Calculated properties

- RbLiTeO4 (I-4): PET-OMat-S+D3(BJ) (machine-learned potential) bulk modulus B$_{0}$ 25 GPa
- TaCoRh (C2/m): PET-OMat-S (machine-learned potential) bulk modulus B$_{0}$ 235 GPa
- CaRhNiGa$_{2}$ (I$\bar{4}$m2, tetragonal): SevenNet-l3i5 (machine-learned potential) bulk modulus B$_{0}$ 86 GPa
- LaCu$_{2}$AsP (I4mm, tetragonal): DFT (PBEsol) bulk modulus B$_{0}$ 106 GPa
- TiVGe$_{4}$ (F222, orthorhombic): DFT (PBEsol) bulk modulus B$_{0}$ 134 GPa
- GeSiC2 (R3m): PET-OMAD-S (machine-learned potential) bulk modulus B$_{0}$ 195 GPa
- Ti$_{4}$ZnSiC$_{2}$ (P$\bar{6}$m2, hexagonal): PET-OMat-S (machine-learned potential) bulk modulus B$_{0}$ 136 GPa
- LiTiRhGe (F$\bar{4}$3m, cubic): DFT (PBEsol) bulk modulus B$_{0}$ 156 GPa
- PbSi$_{3}$O$_{8}$ (P2/m, monoclinic): DFT (r2SCAN) bulk modulus B$_{0}$ 251 GPa
- LuInSi$_{2}$O$_{7}$ (C2, monoclinic): DFT (PBEsol) bulk modulus B$_{0}$ 154 GPa
- Cu$_{2}$CrS$_{4}$ (P$\bar{4}$2m, tetragonal): DFT (LDA) bulk modulus B$_{0}$ 38 GPa
- Al$_{8}$NP$_{7}$ (P$\bar{4}$m2, tetragonal): GFN1-xTB (tight binding) bulk modulus B$_{0}$ 71 GPa
- YTiPt$_{4}$Al$_{2}$ (P$\bar{6}$m2, hexagonal): PET-OMat-S (machine-learned potential) bulk modulus B$_{0}$ 144 GPa
- YTaN$_{2}$O (Ima2, orthorhombic): MACE-MPA-0 (machine-learned potential) bulk modulus B$_{0}$ 191 GPa
- MnGaSn (I4mm, tetragonal): DFT (PBEsol) (remark: not the ground state) bulk modulus B$_{0}$ 80 GPa
- Ti$_{2}$Pt (I4/mmm, tetragonal): PET-OMAD-S (machine-learned potential) bulk modulus B$_{0}$ 157 GPa
- Ba$_{2}$CdH$_{6}$ (Fm$\bar{3}$m, cubic): PBEsol+D3(BJ) bulk modulus B$_{0}$ 43 GPa
- LiZnSb (lithium zinc antimonide) (F$\bar{4}$3m, cubic): DFT (PBEsol) bulk modulus B$_{0}$ 47 GPa
- GaAl$_{2}$As$_{3}$ (Immm, orthorhombic): GFN1-xTB (tight binding) bulk modulus B$_{0}$ 81 GPa
- CdAl$_{4}$As$_{4}$Se (R3m, rhombohedral): PET-OMat-S (machine-learned potential) bulk modulus B$_{0}$ 62 GPa
- HfPdAgSi$_{2}$ (I$\bar{4}$m2, tetragonal): PET-OMat-S (machine-learned potential) bulk modulus B$_{0}$ 147 GPa
- Mg2YSi2 (P4/mmm): HSEsol bulk modulus B$_{0}$ 77 GPa
- HfTiGeSi$_{3}$ (C2, monoclinic): DFT (PBEsol) bulk modulus B$_{0}$ 142 GPa
- Ca3InO (Pm-3m): MACE-MPA-0 (machine-learned potential) bulk modulus B$_{0}$ 50 GPa
- W5Ti3 (Pm): DFT (PBEsol) bulk modulus B$_{0}$ 233 GPa
- ZrWGe (P$\bar{6}$2m, hexagonal): PET-OMAD-S (machine-learned potential) bulk modulus B$_{0}$ 181 GPa
- Y$_{3}$ScGe$_{4}$ (Cm, monoclinic): SevenNet-0 (machine-learned potential) bulk modulus B$_{0}$ 76 GPa
- Sr3CaO8 (P2): DFT (PBEsol) bulk modulus B$_{0}$ 76 GPa
- HfZrCu (P4/nmm): DFT (PBEsol) bulk modulus B$_{0}$ 124 GPa
- ScTi$_{3}$ (Cmcm, orthorhombic): PET-OMat-S (machine-learned potential) bulk modulus B$_{0}$ 85 GPa
- Sr$_{3}$ZnN$_{2}$O (P4/mmm, tetragonal): MACE-MPA-0+D3(BJ) (machine-learned potential) bulk modulus B$_{0}$ 72 GPa
- PbBe3TeSSe2 (Cm): DFT (PBEsol) bulk modulus B$_{0}$ 59 GPa